Computed values

According to r2SCAN, Ca₂MgPd₃ in R3̄m has a permittivity at 633 nm (ε1) of -9.2 and a permittivity at 633 nm (ε2) of 11.
According to HSE06, orthorhombic YMnO3 in Pnma has a sizes of the largest moments within atomic spheres (Mn) of 3.33 μB. When it is measured, the ordered moment is 3.1 μB (orthorhombic, for Mn, helical magnetic structure, neutron diffraction).
At the r²SCAN+rVV10 level, La₂PtAs in Cmcm shows a states at the Fermi level of 0.73 per eV per atom.
At the r²SCAN+rVV10 shifted to the HSE06 gap level, Cs₂SnS₃ in C2/m shows a refractive index at long wavelengths of 1.97, an electronic permittivity of 3.89, a refractive index at 589 nm of 2.05, a birefringence at long wavelengths of 0.112, a birefringence at 589 nm of 0.133 and a Abbe number of 17.